Calculated properties

* GaAl3O6 (gallium aluminum oxide) (space group R-3), O 1s core electrons, reference: IrO2, in space group 136: DFT-r2SCAN core-electron binding energy (CEBE) measured from the VB top 528.61 eV, ΔBE -1.39 eV, initial-state BE shift -3.91 eV, screening contribution to ΔE_B 2.52 eV
* Cu3B7O13Cl (space group F-43c), Cl 2p3/2 core electrons: DFT-HSE06 core-electron binding energy (CEBE) measured from the VB top 194.84 eV
* In3AlSb4 (space group P-43m), Al 2p core level, reference: aluminium, in space group 225: DFT-r2SCAN core-electron binding energy (CEBE) measured from the VB top 73.07 eV, ΔBE 0.37 eV, initial-state BE shift 0.06 eV, screening contribution to ΔE_B 0.31 eV
* Ag2In2TeS3 (space group C2), In 3d5/2 core electrons: DFT-HSE06 core-electron binding energy (CEBE) measured from the VB top 441.50 eV
* BaZn(BO3)F (space group P-6), Ba 3d core electrons, reference: barium, in space group 229: DFT-r2SCAN core-electron binding energy (CEBE) measured from the VB top 778.69 eV, ΔBE -1.81 eV, initial-state BE shift -4.21 eV, screening contribution to ΔE_B 2.40 eV
* AgMg2GaTe4 (space group I-42m), Ga 2p core level, reference: gallium, in space group 64: DFT-r2SCAN core-electron binding energy (CEBE) measured from the VB top 1116.86 eV, ΔBE 0.46 eV, initial-state BE shift -0.31 eV, screening contribution to ΔE_B 0.77 eV
* zinc-blende beryllium selenide, Be 1s core electrons, reference: beryllium, in space group 194: DFT-r2SCAN core-electron binding energy (CEBE) measured from the VB top 111.99 eV, ΔBE 0.19 eV, initial-state BE shift -0.37 eV, screening contribution to ΔE_B 0.56 eV
* SrBi2Ta2O9 (space group I4/mmm), Ta 4f core level, reference: tantalum, in space group 229: DFT-r2SCAN core-electron binding energy (CEBE) measured from the VB top 23.45 eV, ΔBE 1.85 eV, initial-state BE shift 0.05 eV, screening contribution to ΔE_B 1.80 eV
* K2BaMnV2O8 (space group P-3m1), Ba 3d core electrons, reference: barium, in space group 229: DFT-r2SCAN core-electron binding energy (CEBE) measured from the VB top 779.90 eV, ΔBE -0.60 eV, initial-state BE shift -2.71 eV, screening contribution to ΔE_B 2.12 eV
* BaTeS3 (space group Pnma), S 2p3/2 core level: DFT-HSE06 core-electron binding energy (CEBE) measured from the VB top 160.02 eV
* SnGeTe2 (space group Pm), Te 3d core level, reference: NiTe2, in space group 164: DFT-r2SCAN core-electron binding energy (CEBE) measured from the VB top 572.93 eV, ΔBE 0.31 eV, initial-state BE shift -0.10 eV, screening contribution to ΔE_B 0.41 eV
* HfSiO4 (space group I41/amd), Hf 4f core level, reference: hafnium, in space group 194: DFT-r2SCAN core-electron binding energy (CEBE) measured from the VB top 14.70 eV, ΔBE 0.50 eV, initial-state BE shift -1.66 eV, screening contribution to ΔE_B 2.15 eV
* Ga8BiAs7 (gallium bismuth arsenide) (space group F-43m), Ga 2p3/2 core electrons: DFT-HSE06 core-electron binding energy (CEBE) measured from the VB top 1113.95 eV
* luzonite-type InGa3As4, As 3d5/2 core electrons: DFT-HSE06 core-electron binding energy (CEBE) measured from the VB top 39.99 eV
* TaO(PO4) (space group Pnma), P 2p3/2 core level: DFT-HSE06 core-electron binding energy (CEBE) measured from the VB top 130.58 eV
* GaAlSb2 (gallium aluminum antimonide) (space group P-4m2), Al 2p core electrons, reference: aluminium, in space group 225: DFT-r2SCAN core-electron binding energy (CEBE) measured from the VB top 72.90 eV, ΔBE 0.20 eV, initial-state BE shift -0.14 eV, screening contribution to ΔE_B 0.34 eV
* Ag2ZnSiSe4 (space group I-4), Si 2p3/2 core electrons: DFT-HSE06 core-electron binding energy (CEBE) measured from the VB top 100.27 eV
* Sr3Ga4O9 (strontium gallium oxide) (space group P-1), Sr 3d5/2 core electrons: DFT-HSE06 core-electron binding energy (CEBE) measured from the VB top 129.43 eV
* alpha-Sr2VO4 (space group I4/mmm), V 2p3/2 core level: r2SCAN+U core-electron binding energy (CEBE) measured from the VB top 515.97 eV
* Sc2S3 (space group Fddd), Sc 2p3/2 core level: DFT-HSE06 core-electron binding energy (CEBE) measured from the VB top 399.12 eV
* pyrochlore-type lanthanum zirconium oxide, O 1s core electrons, reference: IrO2, in space group 136: DFT-r2SCAN core-electron binding energy (CEBE) measured from the VB top 527.47 eV, ΔBE -2.53 eV, initial-state BE shift -3.96 eV, screening contribution to ΔE_B 1.43 eV
* MnSe (space group P63mc), Se 3d core level, reference: 2H-NbSe2, in space group 194: DFT-r2SCAN core-electron binding energy (CEBE) measured from the VB top 53.31 eV, ΔBE 0.21 eV, initial-state BE shift -0.66 eV, screening contribution to ΔE_B 0.88 eV
* β-Ge3N4 (space group P63/m), N 1s core level: DFT-HSE06 core-electron binding energy (CEBE) measured from the VB top 395.21 eV
* orthorhombic BeSiN2 (space group Pna21), N 1s core level: DFT-HSE06 core-electron binding energy (CEBE) measured from the VB top 394.27 eV